First-principles data

Task: estimate the rev-vdW-DF2 result for the band of the O-H stretch of OH bonded to Hf and Si (one mode per cell) at the reacting site before the step Hf-O-H* + Zr(NMe2)4 → Hf-O-Zr(NMe2)3* + HNMe2 (earlier: HfCl4 binds at O-H and loses Cl as HCl, then H2O replaces the grafted group's Cl with OH, releasing HCl (three times)) on α-cristobalite SiO2(101) with 4.9 single silanols per nm² (1.6 nm² cell).
Answer: mean length of the stretching bonds 0.979 Å